Within GGA-PBEsol, orthorhombic Ca4GaTaO8 (space group #65) is found to have a heat of formation of -2.87 eV/atom.
Within GGA-PBEsol, hexagonal CoAl6Ge2 (space group #189) (ordered, space group P-62m, 42% unlike pairs) is found to have a heat of formation of -0.04 eV/atom.
tetragonal Sr3HfSnO7 (space group #107) (cell parameters taken from Ca3HfSnO7) was studied in evGW0@r2SCAN, where its theoretical lowest direct band-gap energy E_dir equals 6.240 eV.
Within r2SCAN+D3(BJ), monoclinic Ti5S4Se6 (space group #8) (ordered, space group Cm, 50% unlike pairs) is found to have a calculated density of 4.486 g/cc, a mean NN distance of 2.459 Å, a cell length a of 13.28 Å, a b lattice parameter of 3.479 Å, a lattice constant c of 13.48 Å and a cell angle beta (conventional cell) of 90.48 deg.
Within LDA, trigonal NbMoSe4 (space group #164) (uniaxial strain ε = -1% along [11-20]) is found to have a D(E) averaged from about 0.4 eV below to about 0.4 eV above E_F of 0.403 states/eV per atom.
hexagonal PbTiTeO6 (space group #188) was studied in MACE-MPA-0 (machine-learned potential), where its second-order elastic constant C44 equals 21.26 GPa, its Poisson's ratio from the Hill-averaged bulk and shear moduli equals 0.330, its speed of sound (longitudinal, polycrystalline) equals 4.694 km/s, its transverse acoustic velocity v_T in polycrystalline form equals 2.365 km/s and its Debye characteristic temperature from elastic data equals 322.5 K.
Within PET-MAD-S 1.6 (machine-learned potential), In3AsS3 (space group P21/m) is found to have a heat of formation of -0.52 eV/atom.
Within r²SCAN, monoclinic MnNiV2O7 (space group #5) (uniaxial strain ε = -3% along [001]) (remark: not the ground state) is found to have a maximum atom-resolved spin moment of 4.167 Bohr magnetons, a strain energy E_s of 3.943 meV per atom and a uniaxial normal stress (compression negative) of -3.446 GPa.
monoclinic Pd6MnNiS8 (space group #10) (uniaxially strained by +1% along [100], zero transverse strain) was studied in HSE, where its theoretical E_gap equals 0.00 eV.
PtCu15 (space group P-6m2) was studied in EAM (force field), where its bulk modulus equals 121 GPa.
BeHgGe2P4 (space group Aem2) was studied in PET-MAD-S 1.6 (machine-learned potential), where its bulk modulus equals 76 GPa.
rhombohedral Ga3Al5N7As (space group #160) was studied in MACE-MPA-0 (machine-learned potential), where its mean atomic volume equals 12.2 A^3/atom.